With rev-vdW-DF2//r²SCAN+rVV10, we obtain for the reaction SiMe3(NHSiMe3) → hmds* + H* (by N-H scission; SiMe3(NHSiMe3) = hexamethyldisilazane) on Ru(0001) (clean surface) (A = 1.01 nm² per cell) (remark: r2SCAN+rVV10 missed its lab check on barriers) an activation barrier (from the adsorbed state) of 1.07 eV and a transition-state energy (relative to the separated reactants) of 0.31 eV.